Calculated properties

Formula, Space group, Case, Theory, Remark, Common logarithm of the equilibrium C-to-host atom ratio in solid solution at 800 °C
tungsten mononitride (WN), Pm-3m, "point defect C_i, CH4 and H2 partial pressures of 1 bar each, compound formation neglected", PBEsol on rescaled r²SCAN geometries, "not checked against measurements; beyond the dilute limit, so only a formal value", -0.6